[PBEsol] B2 RuAl (Pm-3m), Mg on Al's site (remark: not checked against measurements): isotropic principal value of the elastic dipole (positive if it expands the crystal) = 3.9 eV
[r2SCAN] diamond cubic Si, calcium interstitial, lowest-energy state along the hop path (remark: this method missed its lab check): isotropic principal value of the elastic dipole (positive if it expands the crystal) (charge +2, Fermi level at the valence band top) = 14.9 eV